compound, case, functional, remark, result
the gas-phase oxidative addition Pt(CH3)2 + SiH4 → PtH(SiH3)(CH3)2, -, ωB97X-D3(BJ), "a species has a lower, rearranged form; the bond is only partly broken in the product", Hirshfeld charge on the Pt in the product 0.28 e
the gas-phase oxidative addition Pt(CH3)2(CO)2 + HCl → PtH(CH3)2Cl(CO)2, -, ωB97X-D3(BJ), the path may end in a higher isomer of the product, Hirshfeld charge on the Pt in the product 0.42 e
gas-phase oxidative-addition pathway from Pt(CH₃)₂(CO) + SiH₄ to PtH(SiH₃)(CH₃)₂(CO), -, ωB97X-D3(BJ), the bond is only partly broken in the product, Hirshfeld charge on the Pt in the product 0.29 e
the gas-phase oxidative addition Pt(CH3)2 + SiH2Cl2 → Pt(SiH2Cl)(CH3)2Cl, -, ωB97X-D3(BJ), -, Hirshfeld charge on the Pt in the product 0.41 e
gas-phase oxidative addition Pt(CH3)2(cod) + SiH4 → PtH(SiH3)(CH3)2(cod), "cod: 1,5-cyclooctadiene", ωB97X-D3(BJ), "a species has a lower, rearranged form", Hirshfeld charge on the Pt in the product 0.38 e
gas-phase insertion Pt(CH3)2(cod) + SiF2 → Pt(SiF2CH3)(CH3)(cod), "cod: 1,5-cyclooctadiene", ωB97X-D3(BJ), -, Hirshfeld charge on the Pt in the product 0.24 e; Hirshfeld charge on the Si in the product 0.33 e